crystal & symmetry & method & average volume per atom [Å³ per atom] \\
\hline
Y$_3$Cu$_2$Si$_3$ & Cmcm, orthorhombic & r²SCAN & 19.6 \\